DFT results

formula; symmetry; case; method; result
half-Heusler HfRhAs; F-43m; neutral missing hafnium atom (VHf), calculated in a cell of 24 atoms; r²SCAN; "mean outward shift of the defect site's first shell of neighbours -0.032 Å; largest shift of a host atom 0.032 Å"
Ti3WAl2C2; P3m1; (11-20) surface, 6.0 Å film; r2SCAN+SOC; density of states within about 0.2 eV of the Fermi level 0.552 states/eV per atom